First-principles data

Compound  Symmetry  System  Theory  Remark  Result  observed
wurtzite GaSb (11-20)  -  8.6 Å thick layer  hybrid DFT (HSE06)  -  electron affinity 3.6 eV  GaSb (F-43m): electron affinity = 4.06 eV (approximate value)
ScInN2  Pmm2, No. 25  -  DFT-PBEsol  -  lattice constant a 3.238 Å; lattice constant b 4.586 Å; lattice constant c 9.624 Å; density 6.547 g/cm³; mean distance to the nearest neighbour 2.251 Å; mean distance from In to its 6 nearest neighbours 2.306 Å  -
Cu2CdTiS4  I-42m  -  DFT (r2SCAN)  -  electron effective mass 0.85 m_e  -
LaAlO3 (100)  I4/mcm, No. 140  8.1 Å thick layer  WC  -  calculated band gap 3.8 eV  bulk LaAlO3 (amorphous): band gap = 5.6 eV
InGaAsSb (11-20)  P3m1, No. 156  8.7 Å thick layer  PBE+D3  -  electron affinity 4.0 eV  -
ferroelectric LiNbO3  R3c, No. 161  Hf-for-Nb substitution (Hf_{Nb}), 1 in every 8 substituted  DFT-PBE  -  lattice constant a 5.200 Å; lattice constant c 14.06 Å; mean distance from the doped site to its 3 nearest neighbours 2.039 Å; change in volume per atom 0.999 %  -
Li  R-3m  neutral Li interstitial, under +2% of biaxial strain in the (111) plane, 36-atom cell  DFT-PBEsol  -  density of states within about 0.4 eV of the Fermi level 0.468 states/eV per atom  -
TaWN2 (11-20)  P-6m2, No. 187  5.8 Å thick layer  PET-OMAD-S (machine-learned potential)  -  surface energy 2.4 J/m2  -
InTaS2Se2  Pm, No. 6  -  vdW-DF-cx  doubtful: the gap is so narrow that the bands may be crossed or inverted  calculated band gap 0.1 eV  -
GaAlN2  Cm, No. 8  Si-for-Al substitution (Si_{Al}) (site 2 of 3), 1 in every 9 substituted  DFT (r2SCAN)  -  substitution energy 3.0 eV  -
CaCN2  R-3m, No. 166  -  DFT-PBE  -  formation energy -0.9 eV/atom  formation enthalpy = -352 kJ/mol (298 K)
BaSrCuO3 (010)  Imm2, No. 44  4.0 Å thick layer  DFT (LDA)  -  density of states within about 0.2 eV of the Fermi level 0.762 states/eV per atom  -
spinel Zn2SnO4  -  neutral Zn monovacancy (V_{Zn}), 28 atoms/cell  DFT (r2SCAN)  -  calculated widest gap near the Fermi level 0.976 eV; calculated gap between filled and empty levels 0.000 eV  -
WGeSi (100)  I4mm, No. 107  8.1 Å thick layer  PET-OMat-S (machine-learned potential)  -  surface energy 2.2 J/m2  -
NaCl-type HfC  -  neutral C interstitial (C_{i}), 32-atom simulation cell, C-rich chemical potentials  DFT (r2SCAN)  -  formation energy 4.2 eV  -
SnSiO4  C2221  (110) surface, 5.1 Å film  PBE+D3  -  ionization potential 8.5 eV  -
YTlBr4  Cmmm  (010) surface, 20.9 Å film  DFT-PBE  -  electron affinity 3.5 eV  -
PbSnS2  Amm2  sheet, 2 layers  DFT (LDA)  doubtful  electron affinity 3.0 eV  -
WMoN2  P3m1, No. 156  S-for-N substitution (S_{N}) (site 3 of 4), 1 in every 16 substituted  DFT-PBEsol  -  density of states within about 0.4 eV of the Fermi level 0.410 states/eV per atom  -
AgInS2 (11-20)  P3m1, No. 156  8.2 Å thick layer  DFT (LDA)  -  ionization potential 5.8 eV  -
Pt3Zn3Al2  Pm, No. 6  neutral Pt monovacancy (V_{Pt}) (site 2 of 3), 32 atoms/cell  r2SCAN+SOC  -  density of states within about 0.4 eV of the Fermi level 0.271 states/eV per atom  -
TiAl2  Cmcm  -  DFT-PBEsol  -  density of states within about 0.4 eV of the Fermi level 0.690 states/eV per atom  -
GeAsSe  Pnna, No. 52  2D slab, 1 monolayer  r2SCAN+D3(BJ)  -  electron affinity 3.7 eV  -
2H-WS2  P63/mmc  sheet, 5 layers  DFT (LDA)  -  calculated smallest direct gap 1.753 eV  bulk WS2 (P63/mmc): smallest direct gap = 2.0 eV (300 K, A exciton transition energy, exciton binding not added)